- amorphous In-Zn oxide (In:Zn = 1:3), O atom (bonded to 2 In and 2 Zn; to 1 In and 3 Zn without the defect; 2.96 Å from the defect) at an O vacancy holding two H (charge 0; as two H on metals; the missing O was bonded to 2 In and 2 Zn; nearest metals Zn at 1.9 Å, Zn at 2.3 Å, In at 2.4 Å, In at 2.6 Å and Zn at 2.7 Å): r²SCAN (remark: such values missed their lab check; a learned potential made the glass; includes a lasting rearrangement of the glass) ¹⁷O quadrupolar coupling constant C_Q -2.51 MHz, quadrupole asymmetry parameter η 0.79
- fluorinated α-phase Al₂O₃(0001) with 15.3 F per square nanometre, reaction Al* + 3 F* + 3 Sn(acac)2(g) → Al vacancy + Al(acac)3(g) + 3 SnF(acac)(g) at a top Al atom (originally bonded to 3 O and 3 F), 1.37 nm² cell: RPBE//r2SCAN+rVV10 (remark: r2SCAN+rVV10 missed its lab check on which materials etch) net reaction energy per atom removed 0.54 eV
- a-Si₃N₄ surface bearing 4.3 NH₂ groups and 4.3 NH groups per nm², reaction N-H* + MoCl5 → N-MoCl4* + HCl at a full inhibitor layer of butylamine (bound by BuNH2 → C4H11N*; 1.7 per nm²), 1.16 nm² cell: HSE06-D3(BJ)//r2SCAN+rVV10 (remark: not checked against measurements; an unconfirmed saddle; its edge-sharing tetrahedra may be unusually reactive; one patch of a glass that a learned potential made; the slab has a lower form) ETS relative to the separated reactants -1.84 eV, TS energy on the inhibited surface relative to that on the uninhibited surface, each at its best site -0.57 eV
- AlIn₃As₄ in P-43m, fluorine on the arsenic site, an ordered alloy: r2SCAN+rVV10 fluorine Bader net charge at a total defect charge of +2 -0.93 e, fluorine Bader net charge at a total defect charge of 0 -0.95 e
- amorphous oxide with a metal composition of In:Ga:Zn = 5:1:6, Zn atom (bonded to 4 O at 1.95 to 2.04 Å) (the lower in coupling of 2 such), defect-free, quenched sample 4: HSE06 on r2SCAN geometries (remark: such values missed their lab check; a learned potential made the glass) ⁶⁷Zn C_Q 10.4 MHz
- (101) face of alpha-cristobalite SiO₂ carrying 4.9 hydroxyls per square nanometre as single silanols, N atom (in C6H19N3Sb; bonded to 2 C and Sb) of reacted Sb(NMe2)3 (turned into C6H19N3Sb (with H from the slab, on O)), coverage 0.61 per nm²: r2SCAN on r2SCAN+rVV10 geometries (remark: other products may be lower; less sure, as electrons probably drifted into a level that the hole pulls down) Bader charge on N in the core-hole state, including the charge of the hole -1.20 e, adsorbate Bader electron gain in the core-hole state (overstates charge transfer) 0.11
- bare TiN(100), tricarbonyl(trimethylenemethane)ruthenium adsorbed on a full inhibitor layer of ethanol (bound by EtOH → C2H5O* + ½ H2; 6.7 per nm²), less one molecule per cell,, 1.78 nm² cell, gas at 10 Pa: transition-state theory on rev-vdW-DF2//r2SCAN+rVV10 (remark: not checked against measurements; with estimated vibrations) log10 of the fractional coverage of physisorbed or chemisorbed intact molecules in equilibrium with the gas at 250 °C, not counting reactions -9.7
- SiI₂N(CH₃)₂* → N(CH₃)₂* + SiI₂* on TiSi(210) (Si-term., b < c < a): harmonic transition-state theory on optB88-vdW//rev-vdW-DF2 (remark: the same calculation in rev-vdW-DF2 missed its lab check on barriers; a bond is so stretched that an adsorbate may be little more than its pieces; the barrier may be too low, as DFT didn't follow the whole path) common logarithm of the rate constant of the back reaction in s⁻¹ per site, at 300 °C and unit coverages 2.2
- Si₅₂N₅₆H₁₆ supercell representing Si-rich amorphous SiN:H with 13 at% H, reaction Si-Si + HF → Si-F + H-Si of one molecule with one Si-Si bond, at one 2.6 Å bond picked for a low transition state, with the attacked Si bonded to 2 N and 2 Si, and the leaving Si to 1 N and 3 Si at angles of 109°, 112° and 126° to the bond: r2SCAN on r2SCAN+rVV10 geometries (remark: the same calculation in r2SCAN+rVV10 missed its lab check on reaction energies; the glass is a bond-switching model) product-state energy with the free molecule plus empty glass as the zero of energy (negative = more stable) -1.51 eV
- Au (single atom) / free-standing pristine 1L 1H-MoTe₂, where it lands, in a periodic sheet of 63 atoms: r2SCAN+rVV10 ε_HOMO relative to E_vac on the atom's side -4.78 eV, lowest unoccupied molecular orbital (LUMO) energy with respect to the vacuum on the atom's side of the sheet -4.37 eV
- Al₀.₆₇Sc₀.₃₃N (wurtzite), Ca content 2.08% and Hf content 2.08% of cation sites, stress-free, one quasi-random Al30Sc16HfCaN48 cell: GGA-PBEsol (remark: not checked against measurements) cell length a 3.296 Å, lattice parameter c 4.974 Å
- amorphous InGaZnO4 (cooled at 270 K/ps), In atom (bonded to 4 O and 1 H; to 4 O without the defect; 1.97 Å from the defect) at interstitial H (charge -1; as H on metal; nearest metals Ga at 1.7 Å, In at 2.0 Å, In at 2.7 Å, Ga at 3.1 Å and Ga at 3.1 Å): r²SCAN (remark: such values missed their lab check, which had only other elements; a learned potential made the glass; usually not the lowest form at this charge) C_Q (e²qQ/h) of ¹¹⁵In -86 MHz, quadrupole asymmetry parameter η 0.69
- amorphous oxide with a metal composition of In:Ga:Zn = 1:3:6, Zn atom (bonded to 4 O; 3.10 Å from the defect) at interstitial H (charge -1; as a hydroxyl; nearest metals Zn at 2.5 Å, Zn at 2.6 Å, In at 2.7 Å, Ga at 3.0 Å and Zn at 3.0 Å): LAK on r2SCAN geometries (remark: such values missed their lab check; a learned potential made the glass; it may ionize in a larger cell; metals trap two of the electrons, and in HSE06 such forms are almost never as stable as charge +1; includes a lasting rearrangement of the glass) ⁶⁷Zn C_Q -17.9 MHz
- 4H-silicon carbide, rhenium on the silicon site, on the 2b site with 4 C neighbours at a mean 1.89 Å: DD-RSH-CAM (remark: a charge may not be stable) most positive thermodynamically stable charge state 2 e
- amorphous oxide with a metal composition of In:Ga:Zn = 1:3:2, O atom (bonded to 1 In and 2 Ga; 2.70 Å from the defect) at interstitial H (charge -1; as H on metal; nearest metals Zn at 1.8 Å, In at 1.8 Å, Ga at 2.6 Å, Zn at 2.9 Å and Zn at 3.0 Å): r²SCAN (remark: such values missed their lab check; a learned potential made the glass; usually not the lowest form at this charge) ¹⁷O quadrupolar coupling constant C_Q 5.70 MHz, quadrupole asymmetry parameter η 0.80
- Si₀.₅Ge₀.₅(100) (2×1) reconstruction with one H on each atom of the dimers, etch step H2O2(g) → H2O (near the surface, with no covalent bond to it) + O (on the site's own Ge and its neighbour Si), with the surface's Ge-Si (the named bond) parted (the first reaction of H2O2 near the Ge-Si dimer bond of (*Si)2(*SiH)GeH), at a site where one Si atom starts bonded to H at 1.49, Ge at 2.38, Ge at 2.39, Ge at 2.44 Å, 1.22 nm² cell: RPBE//r2SCAN+rVV10 (remark: r2SCAN+rVV10 missed its lab check on barriers; another bond may react more easily; one random arrangement of the alloy) barrier height measured from the adsorbed state 0.65 eV, transition state energy with respect to the separated reactants 0.75 eV, energy barrier for the back reaction 4.66 eV, overall barrier (largest rise from any state to a later one) 0.75 eV